{"compound": "titanium monosilicide (TiSi)", "space_group": "Cmmm", "method": "PET-OMAD-S (machine-learned potential)", "atomic volume [Å³/atom]": 14.1}
{"compound": "In2SeS", "space_group": "Cm", "method": "r2SCAN+rVV10", "remark": "doubtful: it includes the strain energy of another functional's geometry", "energy relative to the Pm ordering with 50% unlike pairs [meV/atom]": 1.527}
{"compound": "Ti₄SiAl₃", "space_group": "Cmmm", "method": "PET-OMAD-S (machine-learned potential)", "remark": "without LO-TO splitting", "highest phonon wavenumber at q = 0 (without LO–TO splitting) [1/cm]": 337}
{"compound": "Zr₆MnTe₂", "space_group": "P6̄2m", "system": "+3% biaxial strain in the (10-10) plane", "method": "PBE", "atomic volume [Å³/atom]": 22.1}
{"compound": "Au₂In", "space_group": "Amm2", "system": "+1.5% biaxial strain in the (001) plane", "method": "PBE", "longest Au–neighbour distance in the first coordination sphere [angstrom]": 3.397, "strain perpendicular to the (001) plane [%]": -2.907}
{"compound": "ZrTa6C7", "space_group": "R-3m", "system": "at 16 GPa", "method": "r²SCAN", "computed band gap [eV]": 0.00}
{"compound": "SrAl₂ZrO₆", "space_group": "P4/mmm", "system": "at 2 GPa", "method": "r²SCAN", "atomic volume [Å³/atom]": 9.9}
{"compound": "WMo₇N₈", "space_group": "P3m1", "system": "+0.5% biaxial strain in the (0001) plane", "method": "LDA", "N(E) within ~0.4 eV of E_F [states/eV per atom]": 0.380}
{"compound": "ZnMn₂Te₄", "space_group": "Fd3̄m", "method": "PBE", "ΔH_f [eV atom⁻¹]": -0.24}
{"compound": "rock-salt gallium monoarsenide", "method": "revPBE+D3(BJ)", "N(E) within ~0.2 eV of E_F [states/eV per atom]": 0.538, "Fermi velocity averaged over the Fermi surface [10⁵ m/s]": 9.497}
{"compound": "CoNiSi₂", "space_group": "P2₁", "system": "+1% uniaxial strain along [001]", "method": "MACE-MPA-0 (machine-learned potential)", "atomic volume [Å³/atom]": 11.0}
{"compound": "RuNiGe", "space_group": "P6₃/mmc", "method": "PBE", "ΔH_f [eV atom⁻¹]": -0.05}